DFT results

crystal & symmetry & case & experimental value & method & remark & result \\
\hline
LiYbSe2 & R-3m & on the lattice of LiYbS2 & - & hybrid DFT (HSE06) & 4f levels left out & theoretical band gap 1.83 eV \\
rhombohedral Ag3NO3Se & R3c, No. 161 & +1.5% [1-100] uniaxial strain & - & vdW-DF3-opt1 & - & mean electron effective mass 0.50 m_e \\
rhombohedral SrGe2P2 & R-3m, No. 166 & -1.5% [0001] uniaxial strain & - & mBEEF & doubtful: the gap is so narrow that the bands may be crossed or inverted & theoretical smallest direct gap 0.120 eV \\
monoclinic bismuth niobate & C2/c, No. 15 & biaxially strained by +0.75% in the (010) plane & unstrained BiNbO4 (phase not stated): density = 7.297 g/cm³ (from XRD lattice parameters) & hybrid DFT (HSE06) & - & lattice constant a 7.194 Å; lattice constant b 11.16 Å; lattice constant c 5.120 Å; density 7.682 g/cm³; mean distance to the nearest neighbour 1.970 Å; shortest distance from O to its first shell of neighbours 1.867 Å \\
tetragonal Pb4SbAsBr2 & I-4m2, No. 119 & - & - & MS0 & - & volume 32.5 Å³/atom \\
Cr6FeCoB4 & Amm2 & - & - & DFT (r2SCAN) & - & density of states within about 0.4 eV of the Fermi level 0.708 states/eV per atom \\
orthorhombic GaNbF8 & Cmmm, No. 65 & - & - & PET-MAD-S 1.6+D3(BJ) (machine-learned potential) & - & volume 12.3 Å³/atom \\
monoclinic RbVP2O8 & C2/m, No. 12 & - & - & DFT (PBEsol) & doubtful & mean electronic relative permittivity 4.744; long-wavelength refractive index (mean over directions) 2.178 \\
Sc3Hf2N4 & R-3m & -1% uniaxial strain along [0001] & - & DFT (r2SCAN) & - & density of states within about 0.2 eV of the Fermi level 0.317 states/eV per atom; energy relative to the unstrained cell 1.205 meV/atom; uniaxial stress, positive in tension -3.084 GPa \\
Al5GaP5As & Pmm2 & +6.75% shear strain between [001] and [010] & - & HSE12s & - & mean electron effective mass 0.32 m_e \\
ReSTe & F-43m & - & - & revM06 & - & theoretical band gap 1.87 eV \\
orthorhombic CaAu2SiSe4 & I222, No. 23 & - & - & optB88-vdW & - & mean electron effective mass 0.27 m_e \\
Cu2ZnSnSeTe3 & Ama2 & - & - & hybrid DFT (HSE06) & doubtful & theoretical smallest direct gap 0.434 eV \\
rhombohedral Hf4Mo & R-3m, No. 166 & - & - & DFT (r2SCAN) & - & volume 20.6 Å³/atom \\
triclinic ordered AuIn0.5Al0.5S0.5Se1.5 & P1, No. 1 & - & - & PBE0 & - & theoretical smallest direct gap 3.403 eV; median energy of the optical transitions 6.636 eV \\
tetragonal ordered Sn0.25Ge0.75 & I-42d, No. 122 & - & - & DFT (r2SCAN) & - & theoretical band gap 0.00 eV \\
cubic Cr6InP & Pm-3, No. 200 & - & - & DFT (r2SCAN) & - & shear modulus (Hill average) 106.1 GPa; Young's modulus (Hill average) 270.4 GPa; elastic constant C44 101.1 GPa; transverse speed of sound in a polycrystal 3.709 km/s; elastic Debye temperature 532.4 K \\
tetragonal Ru2Co5Ni & I4/mmm, No. 139 & - & - & PET-OMat-S (machine-learned potential) & - & bulk modulus 147 GPa \\
tetragonal Ti3NbCo2 & P4/mmm, No. 123 & - & - & DFT (PBEsol) & - & lattice constant a 2.987 Å; lattice constant c 9.451 Å; density 6.977 g/cm³; mean distance to the nearest neighbour 2.594 Å \\
Ta6IrRh & Pm-3 & - & - & AM05 & - & formation energy -0.40 eV/atom \\
InAl2 & P-3m1 & -3% biaxial strain in the (0001) plane & - & DFT (r2SCAN) & - & lattice constant a 2.919 Å; lattice constant c 7.695 Å; density 4.936 g/cm³; mean distance to the nearest neighbour 2.860 Å; shortest distance from In to its first shell of neighbours 2.919 Å; longest distance from In to its first shell of neighbours 3.192 Å \\
CoNiV2Sb4 & P312 & - & - & DFT (PBEsol) & doubtful: it relaxed to a cell whose proportions differ from the given one's by over 8% & density of states within about 0.4 eV of the Fermi level 0.739 states/eV per atom; spin polarisation near the Fermi level -1.91 %; largest spin moment on one atom 0.834 μB; energy relative to the P-3m1 order -1.560 meV/atom \\
tetragonal ScTiPd6 & P4/mmm, No. 123 & biaxially strained by -2% in the (001) plane & - & vdW-DF2 & - & theoretical band gap 0.00 eV \\
Zn2CrS4 & P1 & - & - & hybrid DFT (HSE06) & not the ground state & largest spin moment on one atom 1.985 μB \\
orthorhombic C16H8Te3 & P212121, No. 19 & - & - & DFT-LDA & - & theoretical smallest direct gap 1.889 eV \\
monoclinic C7H4BrNO & P21, No. 4 & at p = 2 GPa & - & evGW0@r2SCAN & - & theoretical smallest direct gap 5.139 eV \\
Na3LiSe4 & Amm2 & - & - & DFT (PBEsol) & - & volume 27.5 Å³/atom \\
tetragonal Ag12Bi3Sn & P4/mmm, No. 123 & - & - & hybrid DFT (HSE06) & - & density of states within about 0.4 eV of the Fermi level 0.275 states/eV per atom \\
trigonal Na3BiAs6Se12 & P-3, No. 147 & - & - & DFT-LDA & - & theoretical smallest direct gap 1.137 eV \\
tetragonal Pr2Zr2O5S2 & I4/mmm, No. 139 & - & - & MACE-MPA-0 (machine-learned potential) & without LO-TO splitting & highest zone-center phonon frequency 830 cm-1 \\
tetragonal Hf4TiN4 & I4/m, No. 87 & - & - & hybrid DFT (HSE06) & - & theoretical band gap 0.00 eV \\
monoclinic ordered Ga0.625Al0.375P0.75As0.25 & Cm, No. 8 & - & - & DFT (r2SCAN) & - & lattice constant a 12.92 Å; lattice constant b 3.897 Å; lattice constant c 13.50 Å; density 3.796 g/cm³; mean distance to the nearest neighbour 2.374 Å; β of the conventional cell 100.0 ° \\